IrPCl2 [P3m1]; r2SCAN+rVV10; layer thickness d (between outermost atomic centres): 4.67 Å; monolayer strain on release from the crystal: 0.0 %; basal spacing of the crystal: 7.61 Å; d_min (interlayer, atom to atom): 3.56 Å